Calculated properties

r2SCAN+rVV10 with HSE06 band edges gives TaN(10-11) [P-62m]/vacancy-ordered double perovskite Cs₂ZrCl₆(100) (remark: this method failed a lab check: a barrier's change between two metals on one substrate) a Schottky barrier to the conduction band of 0.75 eV and a Schottky barrier to the valence band of 4.17 eV.
r2SCAN with HSE06 band edges gives V₂C/Si(001) (remark: this method failed its lab check) a Schottky barrier to the conduction band of 0.38 eV and a Schottky barrier to the valence band of 0.74 eV.
r2SCAN with HSE06 band edges gives Cr₃Si/Si(111), with interfacial P (remark: this method failed its lab check) a Schottky barrier to the conduction band of 0.63 eV and a Schottky barrier to the valence band of 0.49 eV.
r2SCAN with HSE06 band edges predicts that TaB/AlGaN₂(10-10) (remark: this method failed its lab check) has a Schottky barrier to the conduction band of 1.67 eV and a Schottky barrier to the valence band of 2.52 eV.
r2SCAN+rVV10 with HSE06 band edges predicts that Cmcm ZrGe2(001) on C2/m As2Te3(001) (remark: this method failed a lab check: a barrier's change between two metals on one substrate) has a Schottky barrier to the conduction band of 0.33 eV and a Schottky barrier to the valence band of 0.34 eV.
r2SCAN+rVV10 with HSE06 band edges predicts that orthorhombic Cr₃C₂(001)/orthorhombic Ag₂O₃(010) (remark: this method failed a lab check: a barrier's change between two metals on one substrate) has a Schottky barrier to the conduction band of 0.35 eV and a Schottky barrier to the valence band of 1.35 eV.
r2SCAN with HSE06 band edges gives Er₅Si₃/InGaAs₂(001) (remark: this method failed its lab check; 4f levels left out) a Schottky barrier to the conduction band of -0.17 eV and a Schottky barrier to the valence band of 0.69 eV.
r2SCAN with hybrid band edges predicts that amorphous YO₁.₀₉N₀.₂₇ on top of 4H-SiC (remark: a learned potential made the glass; this method failed a lab check: barrier for electrons) has a conduction band offset (YO1.09N0.27 relative to 4H-SiC) of -0.317 eV.
r2SCAN+rVV10 with HSE06 band edges predicts that rutile RuO₂(100)/half-Heusler TmNiSb(110) (remark: this method failed a lab check: a barrier's change between two metals on one substrate; 4f levels left out) has a Schottky barrier to the conduction band of 0.32 eV and a Schottky barrier to the valence band of 0.06 eV.
r2SCAN+rVV10 with HSE06 band edges gives fcc Th(100)/tetragonal Zr₃GeO₈(001) (remark: this method failed a lab check: a barrier's change between two metals on one substrate) a Schottky barrier to the conduction band of 1.55 eV and a Schottky barrier to the valence band of 4.16 eV.
r2SCAN with HSE06 band edges gives Zr₂Pd/3C-SiC(001) (remark: this method failed its lab check) a Schottky barrier to the conduction band of 0.26 eV and a Schottky barrier to the valence band of 1.96 eV.
r2SCAN+rVV10 with HSE06 band edges predicts that the Ir(111)/KMgF₃(110) interface has a Schottky barrier to the conduction band of 4.10 eV.